First-principles data

| crystal | system | functional | remark | result |
|---|---|---|---|---|
| In-Ga-Zn oxide (amorphous, 2:1:3 metal atomic ratio) | O atom (bonded to 1 In, 1 Ga and 1 Zn; 3.04 Å from the defect) at an O vacancy (charge +2; the missing O was bonded to 2 Ga and 2 Zn; nearest metals Ga at 2.1 Å, Zn at 2.2 Å, Zn at 2.4 Å, Ga at 2.4 Å and Zn at 3.2 Å) | DFT (r2SCAN) | such values missed their lab check; a learned potential made the glass | C_Q(¹⁷O) 5.39 MHz; asymmetry parameter of the nuclear quadrupole interaction 0.71 |
| amorphous In-Ga-Zn oxide (In:Ga:Zn = 2:3:1) | O atom (bonded to 1 In, 1 Ga and 1 Zn at 1.82 to 2.09 Å), defect-free, quenched sample 5 | LAK on r²SCAN geometries | such values missed their lab check; a learned potential made the glass | C_Q(¹⁷O) 4.88 MHz |